Simulation summary

## SiH(CH3)3 adsorbed on Ru(0001) precovered with 2.5 acac per nm², 1.59 nm² cell, acac: acetylacetonate
RPBE//rev-vdW-DF2 results
remark: the same calculation in rev-vdW-DF2 missed its lab check on clean surfaces
binding energy to the surface (negative if bound): 0.08 eV

## H2 adsorbed on Ir(100)
optB88-vdW//rev-vdW-DF2 results
remark: the same calculation in rev-vdW-DF2 missed its lab check; some starts fell apart, so it may be short-lived
binding energy to the surface (negative if bound): -0.06 eV